Computed values

| crystal | space group | system | method | result |
|---|---|---|---|---|
| W2V2S5Te3 | P3m1 | W-site Sb (next to 6 Te), substituted fraction x = 1/6 | mBEEF | near-Fermi-level density of states (DOS, window half-width ≈ 0.4 eV) 0.370 states/eV per atom; spin polarisation in the vicinity of the Fermi level 10.50 %; total spin moment m_s of the cell 6.079 μ_B; maximum spin magnetic moment on a single atom 1.295 μ_B |
| Sc8AlInSe2S4 | C2/m | - | HISS | near-Fermi-level density of states (DOS, window half-width ≈ 0.4 eV) 0.318 states/eV per atom; formation energy referenced to the P2/m phases of Sc4InSeS2 and Sc4AlSeS2 2.620 meV/atom |
| AlB2-type NbB2 | P6/mmm | - | TM | near-Fermi-level density of states (DOS, window half-width ≈ 0.4 eV) 0.328 states/eV per atom |
| SrLaAg2Ge2 | P-3m1 | neutral vacancy on the La sublattice, supercell size: 24 atoms | r2SCAN | near-Fermi-level density of states (DOS, window half-width ≈ 0.4 eV) 0.511 states/eV per atom |